crystal & symmetry & method & absorption cross section per unit volume of a small sphere in water from 400 to 700 nm [μm²/μm³] & absorption cross section per unit volume of a small sphere in water from 700 to 1350 nm [μm²/μm³] \\
\hline
Mg3Pd4Ga & I4/mmm & r²SCAN & 34 & 3.0 \\
tetragonal lanthanum carbide & - & r²SCAN & 54 & 6.3 \\
Ca2AuGe3 & Fmmm & r²SCAN & 11 & 7.0 \\
AuPt$_{3}$La$_{4}$ & No. 25 & r²SCAN & 18 & 9.1 \\
Ti8ON7 & Fm-3m & r²SCAN & 44 & 2.8 \\
Zn$_{3}$IrNi$_{2}$Zr$_{3}$ & No. 189 & r²SCAN & 12 & 7.3 \\
AuBa$_{2}$P$_{2}$ & No. 12 & r²SCAN+rVV10 & 12 & 3.0 \\
Sn$_{3}$Pd$_{4}$YSr$_{2}$ & No. 115 & r²SCAN & 26 & 7.9 \\
PtYSr$_{2}$O$_{6}$ & No. 225 & r²SCAN & 2.8 & 2.1 \\
Zn$_{4}$La$_{3}$Si$_{2}$ & No. 12 & r²SCAN & 18 & 6.1 \\
ScPa$_{2}$B$_{6}$C$_{3}$ & No. 191 & r²SCAN & 16 & 7.7 \\
Al$_{2}$IrRh & No. 123 & r²SCAN & 16 & 6.8 \\
SnScY$_{2}$C & No. 123 & r²SCAN & 13 & 4.5 \\
CaMgAu & P-62m & r²SCAN & 29 & 4.6 \\
ordered SrPt$_{2}$Sn$_{1.5}$Si$_{0.5}$ & No. 115 & r²SCAN & 31 & 5.1 \\
PtPd$_{4}$MgSb & No. 123 & r²SCAN & 16 & 3.9 \\
GaZn$_{2}$Pt$_{9}$ & No. 123 & r²SCAN & 12 & 4.7 \\
AlIn$_{5}$Y$_{6}$ & No. 65 & r²SCAN & 14 & 3.4 \\
BaPd4BiP2 & P4/mmm & r²SCAN & 26 & 6.6 \\
LaMn2Si2B & P4/mmm & r²SCAN & 15 & 5.2 \\
Y2MgCu3Ga4 & P-4m2 & r²SCAN & 21 & 6.0 \\
RuNb$_{3}$Ti$_{2}$ & No. 194 & r²SCAN & 11 & 2.9 \\
Ta$_{4}$InS$_{8}$ & No. 194 & r²SCAN & 4.4 & 9.3 \\
Zn$_{4}$Pd$_{2}$Sr & No. 136 & r²SCAN & 21 & 6.1 \\